Simulation summary

r2SCAN run on Li2Ti4N5 [C2/m, #12] finished: E_f = -1.51 eV per atom